Task: estimate the DFT (r2SCAN) result for C on N's site next to Ti on Si's site in beta-Si3N4 (P63/m) (charge -1, on the N site with 3 Si at 1.73 to 1.74 Å, atom: N with 2 Si at 1.68 to 1.69 Å and 1 Ti at 1.91 Å, 1.9 Å from the defect).
Answer: N Bader charge q (ground state) -2.10 e and change in N Bader charge relative to the perfect crystal 0.21 e